Calculated properties

compound & space group & case & theory & density of electronic states g(E) within roughly 0.4 eV on either side of the Fermi level [states/eV per atom] \\
\hline
NbWSe$_2$Te$_2$ & P3m1, no. 156 & chlorine incorporated on the selenium sublattice ($\mathrm{Cl_{Se}}$) (next to 3 Nb), site fraction 1/8 & rev-vdW-DF2 & 0.345 \\